Calculated properties

formula, space group, method, transverse acoustic velocity vT in polycrystalline form [km/s], elastic Debye temperature θD [K]
Ga2Al2TeS3Se2, P1, MACE-MPA-0 (machine-learned potential), 2.262, 252.6